Calculated properties

| Compound | Space group | System | Method | Result |
|---|---|---|---|---|
| beta-Ga2O3 | C2/m | Be on Ga's site next to Hf on Ga's site, charge +1, spin 1/2, on the Ga site with 4 O at a mean 1.84 Å and the Ga site with 6 O at a mean 2.00 Å, about C1 symmetry, nucleus: Ga with 6 O at 1.92 to 2.11 Å, 2.11 Å from the atom with the most spin | HSE06 hybrid DFT | nuclear quadrupole coupling constant (NQCC) of gallium-69 22.0 MHz; EFG asymmetry parameter η 0.22; site spin magnetisation (Voronoi-cell integration) -0.006 electrons; site-projected net spin of s character (PAW sphere) -0.003 electrons; PAW-sphere p spin population of the atom -0.006 electrons; d-orbital spin population in the atom's PAW sphere -0.001 electrons |
| wurtzite gallium nitride | - | Mg-Fe pair (Mg_Ga–Fe_Ga), charge -1, spin 5/2, about Cs symmetry, nucleus: Ga with 4 N at 1.94 to 1.95 Å, 3.19 Å from the atom with the most spin, mean of 2 alike | PBEsol on HSE06 geometries | nuclear quadrupole coupling constant (NQCC) of gallium-69 1.95 MHz; site spin magnetisation (Voronoi-cell integration) 0.013 electrons |